First-principles data

Q: What does r2SCAN+rVV10 give for Er2NCl3 (space group C2/m) (remark: 4f levels left out)?
A: The computed band gap is 2.3 eV.

Q: What does r2SCAN+rVV10 give for rhombohedral InTi4Te8 (space group R-3m)?
A: The computed band gap is 0.0 eV.

Q: What does HSE06 give for rhombohedral CaNbO3 (space group R-3c)?
A: The computed band gap is 0.0 eV.

Task: estimate the r2SCAN result for rhombohedral LaAgAu4Ga2 (space group R-3m).
Answer: computed band gap 0.0 eV